We ran r2SCAN+rVV10 on Sn2MoO7 (P21/c, #14) and found that its ρ is 6.15 g/cm3 and its energy of cohesion is 5.27 eV atom⁻¹.
We ran r2SCAN+rVV10 on NaLiSr2Th2Cu5Si5 (R3m, #160) and found that its ρ is 5.77 g/cm3, its energy of cohesion is 4.46 eV atom⁻¹ and its DOS at EF is 0.215 per eV per atom.
We ran r²SCAN on ThCoAsN (P4/nmm, #129) and found that its ρ is 9.24 g/cm3, its energy of cohesion is 5.81 eV atom⁻¹ and its DOS at EF is 0.251 per eV per atom.
When SrPbSnTeSe2 (Cm) (no spin) is calculated with r2SCAN+rVV10, the ρ is 6.21 g/cm3 and the energy of cohesion is 3.80 eV atom⁻¹.
We ran r²SCAN on CdS2 (Pnnm, #58) and found that its ρ is 4.48 g/cm3, its formation energy ΔEcp relative to the most competing phases is 84 meV per atom and its energy of cohesion is 2.78 eV atom⁻¹.
When RbIn3Ta3WO12 (R-3m, #166) is calculated with r²SCAN, the ρ is 7.54 g/cm3, the formation energy ΔEcp relative to the most competing phases is 85 meV per atom, the energy of cohesion is 6.08 eV atom⁻¹ and the DOS at EF is 0.17 per eV per atom.
We ran r2SCAN+rVV10 on CsNaBa2Hg2Te2Se2F2 (Cm, #8) and found that its ρ is 5.96 g/cm3 and its energy of cohesion is 3.53 eV atom⁻¹.
We ran r²SCAN on Ti8O15 (C2/m, #12) and found that its ρ is 4.00 g/cm3, its formation energy ΔEcp relative to the most competing phases is 6 meV per atom, its energy of cohesion is 6.77 eV atom⁻¹ and its DOS at EF is 0.16 per eV per atom.